Simulation summary

Task: estimate the r2SCAN+rVV10 result for the band of the Si-O stretch of O bonded to Mo and Si (mixed with the bend of OH bonded to Si; one mode per cell) at the reacting site before the step O-Mo(NMe2)3* → O-MoH(NMe2)2* + MeN=CH2 (earlier: Mo(NMe2)4 binds at O-H and loses NMe2 as HNMe2) on α-cristobalite SiO2(101) with 4.9 single silanols per nm² (1.6 nm² cell) (remark: such values missed their lab check in r2SCAN+rVV10).
Answer: harmonic frequency 1059 cm-1

Task: estimate the GGA-PBEsol result for the band of the O-H stretch of OH bonded to two Hf and Mo (one mode per cell) at the reacting site before the step O-H* + O-MoO2Cl* → (O)2MoO2* + HCl (earlier: MoO2Cl2 binds at O-H and loses Cl as HCl) on HfO₂(001) (monoclinic, hydroxylated, 7.6 bridging OH/nm²) (supercell cross-section 1.1 nm²) (remark: such values missed their lab check in r2SCAN+rVV10).
Answer: harmonic frequency 3623 cm-1

Task: estimate the r2SCAN+rVV10 result for the band of the Al-O stretch of O bonded to Al, Ga and Zn (mixed with the Ga-O stretch of O bonded to Al, Ga and Zn; skeletal bend at Zn bonded to five O; one mode per cell) at the reacting site before the step AlMe2* → AlMe* + Me* (earlier: AlMe3 monomer dissociates at its bond to Me) on bare amorphous InGaZnO4 (1.2 nm² cell) (remark: such values missed their lab check in r2SCAN+rVV10; one small patch, and a learned potential made the glass).
Answer: harmonic frequency 887 cm-1 and ν̃_harm with H replaced by ²H 886 cm-1

Task: estimate the HSE result for the Si_{Ge}-C_{Ge} complex in Ge (germanium) (at the measured lattice, charge 0, C3v symmetry, local vibrational mode: the 2nd highest of 4, 2-fold degenerate).
Answer: harmonic vibrational frequency (64-site supercell, single k-point) 529 cm-1

Q: What does r2SCAN+rVV10 give for the band of the N-H stretch of weakly hydrogen-bonded NH bonded to two Si (3 modes per cell) at the reacting site before the step N-H* + HfBr4 → N-HfBr3* + HBr on β-Si3N4(0001) with 6.0 NH2 and 6.0 NH per nm² (1.5 nm² cell) (remark: such values missed their lab check in r2SCAN+rVV10)?
A: The intensity-weighted mean harmonic frequency is 3394 cm-1 and the ν̃_harm with H replaced by ²H is 2479 cm-1.

Q: What does r2SCAN+rVV10 give for the band of the symmetric Ge-H stretch of GeH3 bonded to Ge (one mode per cell) at the reacting site after the step Ge2H6(g) → Ge2H5* + H* (at two bonded surface atoms (bare Si and bare Si)) on otherwise H-covered Si(110) (1.3 nm² cell) (remark: the product may have lower forms)?
A: The harmonic frequency is 2128 cm-1, the ν_anh (Morse estimate) is 2051 cm-1 and the ν̃_harm with H replaced by ²H is 1509 cm-1.

Q: What does r2SCAN+rVV10 give for the band of the skeletal bend at CH bonded to two C and Ru (mixed with the bend of CH bonded to two C and Ru; skeletal bend at Ru bonded to two C and 9 Ru; the higher in wavenumber of 2 such; one mode per cell) at the reacting site before the step C5H5* + H* → CpH (earlier: CpH dissociates at a bond to H) on bare Ru(0001) surface (supercell cross-section 1.0 nm²) (remark: such values missed their lab check in r2SCAN+rVV10)?
A: The harmonic frequency is 781 cm-1.